BaGeTeO6 (P312), O self-interstitial (O_i) by r2SCAN with HSE06 band edges -> transition level above valence band (+2/+1) 1.01 eV
Ti4MnFe (P4/mmm) by r2SCAN + spin-orbit coupling -> orbital moments (spins along c, Fe) 0.027 μB, orbital moments (spins along a, Fe) 0.028 μB